Relaxed structures from a DFT study of these cases:
- an O vacancy with added NH near the interface of amorphous HfO2 on amorphous InGa3Zn2O8
- an O vacancy near the interface of amorphous HfO2 on amorphous InGa3Zn2O8

They can include metastable forms and reference structures, such as a clean host or a free molecule. Learned potentials proposed many of the starting structures, and made any amorphous part.

A periodic cell (Ga30HHf40In10NO159Zn20, charge +6), relaxed in r2SCAN:
261
Lattice="11 0 0 0 11 0 0 0 25.96" pbc="T T T"
Ga 0.86 4.915 0.224
O 0.598 1.419 0.448
Ga 1.825 9.389 0.55
O 4.348 10.967 0.638
O 4.512 5.741 0.757
O 0.619 8.025 0.773
O 3.455 8.48 0.918
Zn 4.822 1.868 0.968
In 9.648 2.452 1.018
O 10.264 5.858 0.963
O 7.708 9.957 1.36
O 1.83 5.611 1.694
O 7.225 5.886 1.719
Zn 7.279 0.846 1.758
Zn 7.15 7.975 1.772
In 9.8 9.873 1.854
O 1.018 10.39 1.92
O 3.204 1.987 2.116
O 6.229 2.65 2.132
Zn 5.729 4.601 2.067
Ga 4.537 9.79 2.095
Ga 1.413 1.346 2.159
Zn 2.724 3.873 2.334
Ga 0.455 6.855 2.294
O 9.161 7.827 2.328
O 9.352 0.906 2.464
O 0.837 3.175 2.527
O 8.924 3.689 2.542
Ga 8.935 5.555 2.537
In 3.433 6.843 2.454
O 5.296 8.097 2.786
O 5.783 0.077 3.003
O 1.64 7.908 3.244
O 4.153 4.824 3.336
O 3.352 10.171 3.465
Zn 7.556 2.863 3.602
O 10.604 5.809 3.59
Zn 4.049 1.03 3.689
Ga 1.486 9.738 3.711
Ga 0.347 4.17 4
O 1.175 0.778 4.056
O 10.317 9.697 4.058
O 8.18 6.064 4.273
In 10.092 0.851 4.492
In 9.118 7.944 4.472
Ga 6.767 10.621 4.462
Ga 5.537 7.835 4.615
O 3.606 6.986 4.71
O 7.149 8.861 4.708
O 8.031 0.969 4.92
O 10.352 2.986 5.029
O 6.66 3.514 5.136
O 1.793 4.77 5.121
Ga 3.651 5.119 5.123
O 3.623 2.015 5.236
Ga 7.265 5.166 5.538
O 5.848 6.33 5.634
O 1.694 9.507 5.616
Ga 2.84 8.153 5.901
O 5.877 0.234 5.971
In 1.919 1.151 6.036
Zn 5.066 2.853 6.11
O 4.629 8.71 6.271
O 9.859 7.82 6.428
O 10.819 0.338 6.617
Zn 0.013 9.345 6.609
Ga 7.443 1.121 6.71
Ga 10.479 3.33 6.809
O 4.123 4.51 6.841
Zn 1.316 5.669 6.754
Ga 4.77 10.358 7.099
O 1.1 2.617 7.341
O 10.64 5.068 7.342
O 8.013 5.167 7.259
Zn 5.645 7.256 7.28
O 2.14 7.281 7.398
O 3.115 0.069 7.481
Ga 9.328 6.469 7.541
O 6.269 2.276 7.574
O 9.089 2.304 7.559
O 8.287 10.775 7.758
Ga 9.884 0.648 8.227
O 7.344 7.628 8.178
In 7.688 3.54 8.602
Ga 4.288 4.687 8.712
Ga 7.461 9.389 8.729
O 0.42 9.691 8.66
O 5.743 10.234 8.661
O 4.61 6.702 8.827
Ga 2.164 10.36 8.888
Zn 1.852 2.8 8.997
Zn 5.426 1.464 9.153
Ga 2.788 7.303 9.178
O 3.847 2.928 9.323
O 9.992 6.858 9.258
O 6.089 4.621 9.504
O 2.594 5.438 9.502
O 3.293 9.077 9.601
O 1.83 0.82 9.931
In 6.418 6.642 9.944
Ga 10.661 8.534 9.902
O 7.134 1.951 10.04
O 8.882 9.271 10.027
O 9.844 1.054 10.101
O 8.8 4.024 10.491
Ga 9.409 5.772 10.624
O 1.259 7.52 10.634
O 6.35 8.674 10.595
Ga 4.812 9.767 10.561
O 4.755 0.589 10.722
O 1.434 3.306 10.863
Zn 0.419 0.328 11.092
Ga 8.206 0.884 11.06
Ga 1.669 5.212 11.051
In 3.261 1.936 11.153
O 8.025 6.731 11.306
Zn 7.038 3.42 11.431
O 10.866 5.274 11.608
Ga 7.961 8.7 11.573
O 10.955 9.538 11.735
In 10.386 3.074 11.861
O 5.022 5.492 11.935
N 5.287 4.32 12.07
O 8.003 10.498 12.295
Ga 1.012 8.132 12.401
O 4.486 9.306 12.358
O 4.36 3.542 12.546
O 7.819 2.022 12.58
O 2.711 0.92 12.82
O 10.837 1.228 12.788
O 2.118 5.798 12.787
H 7.489 7.159 13.254
Zn 9.951 10.409 13.307
O 10.584 7.391 13.374
O 7.64 8.108 13.408
Zn 3.308 10.212 13.489
O 1.098 3.42 13.579
O 9.562 4.109 13.574
Zn 5.842 8.933 13.578
Hf 0.06 5.441 13.742
O 2.147 8.542 13.793
Ga 2.63 4.321 14.068
Hf 7.3 0.887 14.207
Hf 1.425 1.419 14.235
O 4.137 5.277 14.602
O 6.933 4.588 14.849
Hf 3.216 7.104 14.752
Zn 9.364 7.727 14.891
O 0.29 10.648 14.855
O 8.725 10.628 14.881
O 5.588 1.833 14.959
O 4.998 7.881 14.984
O 6.007 10.354 15.091
O 1.588 5.664 15.206
O 2.849 10.91 15.324
O 8.449 2.107 15.367
O 2.985 2.925 15.356
Hf 5.234 3.781 15.368
Hf 8.711 4.132 15.492
O 9.956 5.821 15.467
O 0.578 1.817 16.03
Hf 9.844 0.809 16.176
O 8.011 7.819 16.231
Hf 1.302 9.533 16.31
Hf 4.605 0.512 16.367
O 2.588 7.846 16.518
Hf 6.209 8.706 16.514
O 10.813 8.017 16.588
O 10.911 4.011 16.962
Hf 0.517 6.028 16.988
Hf 1.795 2.98 17.225
O 5.406 4.083 17.255
O 8.27 4.447 17.43
O 4.705 9.771 17.454
O 10.286 10.351 17.521
O 5.983 1.167 17.689
O 5.457 7.211 17.663
O 3.486 1.799 17.781
O 9.44 1.801 17.921
O 2.084 4.905 17.925
Hf 9.093 8.534 17.895
O 2.114 10.195 17.9
O 7.411 9.712 17.965
Hf 6.786 5.662 18.147
Hf 3.564 8.12 18.48
O 1.041 1.83 18.701
Hf 9.968 3.674 18.825
O 10.636 5.822 18.794
O 8.139 6.963 18.825
Hf 5.252 2.81 18.927
O 1.618 7.619 19.016
Hf 10.181 0.501 19.324
Hf 6.574 0.092 19.402
Hf 2.678 0.542 19.413
O 10.109 8.449 19.608
O 6.03 4.737 19.652
O 3.77 6.45 19.653
O 6.96 2.147 19.855
Hf 1.74 5.704 19.909
O 4.657 0.979 19.995
O 8.675 4.569 20.036
O 3.443 9.477 20.019
O 0.611 4.007 20.238
O 0.846 10.769 20.214
O 8.481 10.836 20.164
O 9.864 2.159 20.479
O 4.1 3.449 20.457
Hf 9.445 6.468 20.49
Hf 0.883 8.787 20.64
O 6.224 9.831 20.994
O 2.339 1.668 21.171
Hf 4.663 5.336 21.283
O 0.377 6.782 21.277
Hf 7.627 3.362 21.392
O 8.134 7.693 21.406
Hf 0.558 2.438 21.573
O 2.594 5.586 21.735
Hf 4.408 9.079 21.892
Hf 8.169 9.644 21.898
O 5.302 7.207 22.004
O 10.33 9.512 21.977
Hf 4.178 2.062 22.096
O 6.573 4.918 22.101
O 2.332 8.427 22.097
O 9.081 5.53 22.346
O 4.196 -0.001 22.516
O 6.211 2.199 22.493
O 4.194 4.021 22.942
O 8.687 2.843 23.012
Hf 7.235 6.68 22.974
Hf 1.651 6.768 23.126
O 0.417 1.024 23.25
O 0.504 3.576 23.167
O 7.25 8.716 23.533
O 8.721 10.786 23.529
Hf 10.724 10.212 23.809
Hf 9.629 4.441 23.963
O 0.355 8.235 23.966
O 4.282 8.945 24.022
O 3.176 1.762 24.052
Hf 7.096 2.195 24.421
O 3.138 6.382 24.402
O 0.327 5.829 24.531
O 5.824 5.987 24.511
O 6.07 0.321 24.631
O 8.578 6.431 24.646
Hf 3.928 10.885 24.566
Hf 1.27 2.227 24.712
Hf 4.151 4.51 24.858
O 1.887 10.363 24.957
O 8.08 3.858 25.211
Hf 7.514 10.007 25.191
O 5.434 3.015 25.395
Hf 10.21 7.405 25.415
Hf 4.666 7.495 25.386
O 9.633 9.437 25.536
O 10.701 3.537 25.552
O 2.351 3.854 25.587
Zn 7.235 5.468 25.827
O 8.17 1.207 25.888
O 6.335 8.399 25.954

A periodic cell (Ga30HHf40In10NO159Zn20, charge +5, net moment 1 μB), relaxed in r2SCAN:
261
Lattice="11 0 0 0 11 0 0 0 25.96" pbc="T T T"
Ga 0.87 4.916 0.216
O 0.609 1.439 0.459
Ga 1.828 9.418 0.558
O 4.358 10.973 0.641
O 4.532 5.752 0.757
O 0.522 8.143 0.852
O 3.443 8.482 0.906
Zn 4.847 1.868 0.977
In 9.661 2.454 1.018
O 10.301 5.889 0.964
O 7.743 9.959 1.339
O 1.855 5.64 1.665
O 7.23 5.882 1.746
Zn 7.311 0.84 1.758
Zn 7.156 7.986 1.753
In 9.83 9.844 1.84
O 1.068 10.437 1.941
O 3.231 1.995 2.13
O 6.266 2.648 2.132
Zn 5.746 4.593 2.068
Ga 4.549 9.804 2.095
Ga 1.437 1.366 2.167
Zn 2.745 3.886 2.34
Ga 0.496 6.865 2.297
In 3.468 6.843 2.435
O 9.108 7.801 2.371
O 9.373 0.901 2.456
O 0.867 3.193 2.522
O 8.962 3.72 2.534
Ga 8.951 5.595 2.563
O 5.321 8.117 2.756
O 5.809 0.082 3.005
O 1.679 7.922 3.249
O 4.182 4.809 3.333
O 3.384 10.17 3.489
Zn 7.597 2.895 3.593
O 10.641 5.826 3.586
Zn 4.066 1.035 3.708
Ga 1.501 9.759 3.717
Ga 0.352 4.173 3.994
O 10.338 9.699 4.027
O 1.196 0.802 4.085
O 8.255 6.027 4.356
In 10.115 0.841 4.492
In 9.129 7.953 4.501
Ga 6.79 10.642 4.475
Ga 5.564 7.838 4.579
O 3.657 6.984 4.662
O 7.161 8.877 4.718
O 8.067 0.967 4.931
O 10.35 2.981 5.007
O 1.823 4.784 5.08
Ga 3.682 5.12 5.123
O 3.637 2.041 5.242
O 6.719 3.489 5.159
Ga 7.292 5.143 5.602
O 5.886 6.331 5.589
O 1.688 9.504 5.611
Ga 2.862 8.165 5.813
O 5.889 0.292 5.961
In 1.92 1.22 6.066
Zn 5.09 2.863 6.12
O 4.651 8.723 6.223
O 9.857 7.865 6.451
O 10.85 0.365 6.699
Ga 7.466 1.199 6.712
Zn 1.253 5.708 6.668
Zn 0.044 9.361 6.674
Ga 10.431 3.365 6.788
O 4.188 4.531 6.834
Ga 4.776 10.371 7.048
O 10.548 5.139 7.168
Zn 5.74 7.297 7.211
O 1.097 2.742 7.294
O 2.214 7.243 7.3
O 7.907 5.195 7.394
O 3.126 0.076 7.462
O 6.285 2.327 7.599
O 9.063 2.345 7.567
Ga 9.267 6.523 7.568
O 8.283 10.834 7.774
O 7.436 7.67 8.126
Ga 9.862 0.717 8.279
O 5.742 10.221 8.611
Ga 4.31 4.642 8.729
O 4.745 6.686 8.747
Ga 7.497 9.431 8.735
O 0.517 9.562 8.657
In 7.689 3.541 8.768
Ga 2.177 10.369 8.88
Zn 1.813 2.855 8.977
Ga 2.951 7.302 9.015
Zn 5.35 1.419 9.072
O 3.819 2.883 9.219
O 10.078 6.813 9.246
O 2.675 5.51 9.477
O 3.309 9.045 9.554
O 1.72 0.863 9.825
O 6.017 4.58 9.765
In 6.542 6.637 9.871
Ga 10.709 8.488 9.918
O 8.955 9.255 9.989
O 9.815 1.071 10.148
O 7.015 1.957 10.069
O 9.083 3.984 10.335
O 6.435 8.7 10.505
Ga 4.846 9.729 10.507
O 4.655 0.539 10.643
Ga 9.487 5.74 10.634
O 1.238 7.455 10.744
O 1.439 3.428 10.808
Ga 1.626 5.421 10.974
Ga 8.178 1.043 11.138
In 3.169 1.891 11.127
Zn 0.477 0.345 11.203
O 8.108 6.751 11.253
Zn 6.147 3.104 11.472
Ga 8.022 8.771 11.541
O 10.902 5.3 11.73
In 10.466 3.099 11.813
O 10.941 9.526 11.775
O 4.315 3.244 12.296
O 4.527 9.204 12.278
O 8.009 10.566 12.263
O 5.627 6.006 12.37
Ga 0.945 8.124 12.48
O 2.344 0.614 12.579
O 7.464 2.076 12.607
N 6.017 4.97 12.692
O 2.33 5.788 12.724
O 10.743 1.287 12.818
H 7.616 7.199 13.163
Ga 3.069 4.133 13.317
O 7.68 8.152 13.339
Zn 3.263 10.081 13.331
Zn 9.949 10.472 13.308
O 10.626 7.289 13.463
O 1.438 3.368 13.58
Zn 5.827 8.863 13.58
O 9.809 3.948 13.746
Hf 0.232 5.338 13.848
O 2.154 8.425 13.847
Hf 7.249 0.843 14.207
Hf 1.552 1.355 14.31
O 4.096 5.02 14.588
Hf 3.221 6.918 14.735
O 8.716 10.601 14.847
Zn 9.377 7.667 14.923
O 0.306 10.624 14.907
O 5.596 1.88 14.962
O 5.016 7.748 14.956
O 5.936 10.357 15.016
O 7.203 4.779 15.105
O 2.897 10.726 15.179
Hf 5.525 3.847 15.303
O 1.624 5.689 15.298
O 8.369 2.072 15.39
O 3.001 2.312 15.526
O 10.033 5.826 15.524
Hf 8.969 4.042 15.674
O 0.397 1.95 15.87
Hf 9.804 0.777 16.147
O 7.98 7.892 16.2
Hf 1.414 9.437 16.182
Hf 4.426 0.705 16.303
O 2.651 7.755 16.522
Hf 6.126 8.778 16.487
O 10.834 8.052 16.618
O 10.897 4.046 16.989
Hf 0.577 6.095 17.038
Hf 1.746 2.939 17.166
O 5.407 4.068 17.207
O 4.604 9.796 17.407
O 8.325 4.397 17.564
O 10.056 10.367 17.562
O 5.889 1.154 17.656
O 5.446 7.232 17.651
O 2.009 10.277 17.782
O 3.444 1.849 17.932
O 9.432 1.848 17.896
Hf 9.032 8.544 17.88
O 2.096 4.833 17.955
O 7.306 9.675 17.991
Hf 6.788 5.656 18.078
Hf 3.589 8.087 18.442
O 0.967 1.818 18.638
O 10.667 5.786 18.848
O 8.142 6.921 18.804
Hf 5.214 2.815 18.9
Hf 9.988 3.677 18.872
O 1.618 7.564 18.952
Hf 10.131 0.514 19.286
Hf 6.508 0.083 19.372
Hf 2.645 0.521 19.404
O 6.046 4.749 19.606
O 10.108 8.417 19.585
O 3.785 6.448 19.66
O 6.926 2.135 19.815
Hf 1.755 5.656 19.912
O 4.636 0.968 20.025
O 3.349 9.475 19.98
O 8.43 10.836 20.142
O 8.737 4.563 20.154
O 0.798 10.764 20.184
O 0.647 3.97 20.291
O 9.832 2.15 20.492
O 4.117 3.459 20.468
Hf 9.452 6.488 20.496
Hf 0.894 8.771 20.57
O 6.177 9.815 20.972
O 2.318 1.656 21.147
Hf 4.69 5.346 21.272
O 0.403 6.786 21.268
Hf 7.6 3.323 21.353
O 8.082 7.7 21.364
Hf 0.53 2.401 21.583
O 2.618 5.587 21.742
Hf 4.378 9.075 21.875
Hf 8.143 9.644 21.86
O 5.29 7.213 22.018
O 10.31 9.476 21.957
Hf 4.171 2.054 22.07
O 6.607 4.924 22.077
O 2.321 8.436 22.078
O 9.126 5.657 22.421
O 6.202 2.181 22.492
O 4.174 10.992 22.509
O 4.218 4.02 22.939
O 8.683 2.87 22.984
Hf 7.249 6.694 22.977
Hf 1.658 6.777 23.106
O 0.494 3.556 23.175
O 0.416 1.008 23.261
O 7.246 8.725 23.518
O 8.706 10.797 23.491
Hf 10.701 10.198 23.771
Hf 9.637 4.444 23.947
O 3.176 1.767 24.04
O 0.394 8.247 23.986
O 4.276 8.95 24.008
Hf 7.096 2.21 24.411
O 3.137 6.382 24.403
O 0.337 5.836 24.524
O 5.827 5.99 24.509
O 6.071 0.333 24.63
Hf 3.934 10.893 24.559
Hf 1.275 2.223 24.713
O 8.556 6.489 24.703
Hf 4.159 4.512 24.843
O 1.906 10.387 24.97
O 8.074 3.884 25.183
Hf 7.519 10.011 25.169
O 5.44 3.02 25.402
Hf 10.222 7.405 25.405
Hf 4.665 7.5 25.369
O 9.618 9.439 25.491
O 10.7 3.551 25.555
O 2.358 3.853 25.583
Zn 7.237 5.483 25.844
O 8.181 1.227 25.873
O 6.324 8.421 25.946

A periodic cell (Ga30HHf40In10NO159Zn20, charge +5, net moment 1 μB), relaxed in r2SCAN:
261
Lattice="11 0 0 0 11 0 0 0 25.96" pbc="T T T"
Ga 0.845 4.934 0.21
O 0.609 1.447 0.484
Ga 1.824 9.407 0.576
O 4.515 5.76 0.736
O 4.375 10.973 0.653
O 0.623 8.032 0.761
O 3.465 8.496 0.923
Zn 4.812 1.88 0.985
O 10.251 5.88 0.954
In 9.663 2.454 1.052
O 7.689 9.988 1.351
O 1.824 5.628 1.672
O 7.215 5.892 1.722
Zn 7.264 0.859 1.774
Zn 7.145 7.994 1.801
In 9.777 9.89 1.889
O 0.991 10.398 1.939
O 3.194 1.996 2.14
O 6.243 2.636 2.117
Zn 5.748 4.592 2.119
Ga 4.55 9.804 2.127
Ga 1.399 1.354 2.213
Zn 2.692 3.887 2.313
Ga 0.452 6.863 2.288
O 9.146 7.856 2.348
O 9.345 0.919 2.508
O 8.909 3.706 2.541
In 3.44 6.867 2.45
O 0.821 3.187 2.565
Ga 8.922 5.571 2.556
O 5.316 8.117 2.817
O 5.775 0.085 3.076
O 1.636 7.914 3.236
O 4.122 4.847 3.304
O 3.322 10.178 3.454
Zn 7.581 2.832 3.621
O 10.594 5.825 3.582
Zn 4.019 1.024 3.719
Ga 1.458 9.738 3.734
Ga 0.334 4.19 4.042
O 1.162 0.786 4.097
O 10.314 9.705 4.08
O 8.176 6.096 4.278
In 9.144 7.949 4.528
Ga 6.757 10.637 4.544
In 10.089 0.856 4.564
O 3.643 7.023 4.699
Ga 5.571 7.841 4.667
O 7.179 8.879 4.728
O 8.005 1.025 4.942
O 6.526 3.631 4.968
O 10.303 3.024 5.056
O 1.768 4.818 5.129
Ga 3.609 5.16 5.082
O 3.62 1.947 5.301
Ga 7.282 5.163 5.551
O 1.7 9.509 5.625
O 5.91 6.372 5.716
Ga 2.885 8.184 5.918
O 5.948 0.145 6.133
In 1.931 1.078 6.122
Zn 5.041 2.927 6.059
O 4.671 8.688 6.319
O 9.803 7.859 6.54
O 10.874 0.299 6.698
Zn 0.093 9.292 6.745
Ga 7.473 1.15 6.774
Ga 10.444 3.385 6.843
O 4.033 4.571 6.794
Zn 1.453 5.583 6.906
O 8.145 5.026 7.192
O 1.089 2.647 7.316
Ga 4.849 10.271 7.268
O 10.708 5.103 7.416
Zn 5.703 7.216 7.396
O 2.162 7.332 7.399
O 9.085 2.264 7.538
O 6.274 2.38 7.457
Ga 9.31 6.433 7.613
O 3.166 10.957 7.55
O 8.367 10.711 7.682
Ga 9.889 0.679 8.272
O 7.432 7.45 8.303
Ga 7.647 9.26 8.557
In 7.711 3.502 8.708
Ga 4.257 4.748 8.662
O 0.527 9.59 8.758
O 5.862 9.817 8.776
O 4.604 6.746 8.903
Zn 1.803 2.846 8.995
Zn 5.337 1.742 9.059
Ga 2.255 10.4 9.052
Ga 2.815 7.353 9.172
O 3.792 3.018 9.265
O 6.065 4.638 9.255
O 2.498 5.468 9.352
O 9.896 6.814 9.399
O 7.141 1.73 9.746
O 3.304 9.068 9.82
O 1.741 0.914 9.914
Ga 10.684 8.46 9.956
O 8.86 9.195 10.022
O 9.835 1.008 10.137
In 6.32 6.448 10.188
O 4.487 0.561 10.268
O 9.203 3.791 10.261
Ga 9.397 5.569 10.645
Ga 4.938 9.809 10.555
O 1.296 7.442 10.656
O 1.502 3.401 10.86
Ga 1.676 5.338 10.987
O 6.259 8.365 11.045
Zn 0.409 0.303 11.105
Ga 8.157 1.219 11.08
In 3.309 2.016 11.151
O 7.844 5.864 11.612
Ga 7.928 9.057 11.57
O 10.902 5.33 11.661
O 4.854 5.49 11.729
O 10.955 9.491 11.731
In 10.575 3.063 11.811
N 5.311 4.394 12.182
O 8.028 10.735 12.281
Ga 1.105 8.149 12.392
O 5.039 9.996 12.463
O 7.639 2.186 12.612
O 4.209 3.456 12.592
O 2.645 0.851 12.712
Zn 7.447 4.145 12.664
H 7.91 7.047 12.667
O 10.855 1.221 12.817
O 2.171 5.785 12.785
O 7.929 7.961 13.119
Zn 5.828 8.431 13.187
Zn 10.008 10.421 13.309
O 9.543 4.104 13.515
O 10.803 7.415 13.495
O 2.492 8.533 13.516
Zn 3.51 10.29 13.5
O 1.13 3.423 13.578
Hf 0.141 5.412 13.748
Ga 2.822 4.196 13.75
Hf 7.255 0.823 14.149
Hf 1.5 1.385 14.233
O 4.132 5.256 14.614
O 7.037 4.463 14.695
Hf 3.211 7.056 14.71
Zn 9.306 7.687 14.757
O 5.076 7.841 14.814
O 8.738 10.579 14.823
O 5.574 1.817 14.923
O 0.336 10.602 14.86
O 1.588 5.743 15.235
O 6.024 10.407 15.211
O 8.44 2.049 15.324
O 2.983 2.874 15.287
Hf 5.265 3.763 15.277
O 2.872 10.928 15.312
O 9.938 5.817 15.42
Hf 8.823 4.055 15.561
O 0.542 1.818 15.98
Hf 9.835 0.778 16.131
O 8.009 7.851 16.148
Hf 4.629 0.517 16.349
O 2.641 7.944 16.446
Hf 6.204 8.739 16.416
Hf 1.27 9.534 16.367
O 10.819 7.996 16.627
O 10.83 3.999 16.901
Hf 0.47 6.019 16.939
Hf 1.806 2.981 17.136
O 5.418 4.079 17.173
O 8.184 4.482 17.366
O 4.727 9.778 17.471
O 10.306 10.336 17.497
O 5.412 7.223 17.571
O 5.98 1.202 17.689
O 3.475 1.853 17.787
O 9.438 1.793 17.891
O 2.032 4.872 17.902
Hf 9.074 8.518 17.855
O 7.413 9.709 17.928
O 2.132 10.235 17.911
Hf 6.723 5.692 18.085
Hf 3.574 8.152 18.447
O 1.02 1.882 18.657
O 10.653 5.786 18.8
O 8.133 6.943 18.777
Hf 5.251 2.829 18.895
Hf 10.056 3.646 18.863
O 1.621 7.64 18.982
Hf 10.162 0.491 19.294
Hf 6.555 0.092 19.369
Hf 2.671 0.59 19.401
O 6.014 4.758 19.602
O 3.761 6.45 19.609
O 10.096 8.447 19.577
O 6.944 2.15 19.855
Hf 1.734 5.715 19.874
O 4.646 0.989 19.979
O 8.704 4.53 20.009
O 3.441 9.486 20.013
O 8.464 10.836 20.138
O 0.836 10.788 20.188
O 0.625 4.002 20.277
O 9.881 2.137 20.471
O 4.112 3.454 20.452
Hf 9.435 6.459 20.46
Hf 0.875 8.797 20.611
O 6.212 9.839 20.977
O 2.333 1.679 21.174
O 0.367 6.796 21.249
Hf 4.65 5.35 21.257
Hf 7.624 3.365 21.378
O 8.125 7.693 21.378
Hf 0.549 2.417 21.602
O 2.587 5.609 21.707
Hf 4.396 9.099 21.881
Hf 8.156 9.644 21.876
O 5.287 7.222 21.981
O 10.321 9.523 21.954
Hf 4.181 2.08 22.096
O 6.564 4.931 22.056
O 2.314 8.446 22.084
O 9.069 5.528 22.321
O 4.197 0.016 22.521
O 6.209 2.214 22.498
O 4.186 4.041 22.934
O 8.695 2.845 22.995
Hf 7.225 6.686 22.956
Hf 1.647 6.781 23.109
O 0.505 3.571 23.183
O 0.415 1.02 23.268
O 7.238 8.72 23.512
O 8.711 10.783 23.512
Hf 10.705 10.21 23.797
Hf 9.621 4.452 23.954
O 0.347 8.245 23.955
O 4.277 8.96 24.02
O 3.171 1.772 24.056
Hf 7.096 2.21 24.427
O 3.131 6.399 24.387
O 0.317 5.84 24.514
O 5.819 6.001 24.487
O 6.074 0.33 24.632
O 8.575 6.449 24.623
Hf 3.932 10.897 24.577
Hf 1.27 2.231 24.735
Hf 4.15 4.524 24.857
O 1.897 10.384 24.984
O 8.049 3.897 25.169
Hf 7.509 10.009 25.185
O 5.42 3.02 25.391
Hf 10.204 7.419 25.412
Hf 4.666 7.506 25.384
O 9.621 9.444 25.529
O 10.682 3.547 25.557
O 2.343 3.867 25.586
Zn 7.225 5.504 25.827
O 8.186 1.234 25.884
O 6.351 8.389 25.95
